Calculated properties

Bi5SbTe9, neutral missing tellurium atom (V_Te) (site 5 of 9) in a sheet, supercell of 30 atoms / DFT-PBEsol / electron affinity: 4.33 eV
rock salt lead selenide [Fm-3m], substitutional chlorine impurity at the selenium site (Cl_Se), 1 in every 16 substituted / PET-OMat-S (machine-learned potential) / substitution energy: -0.68 eV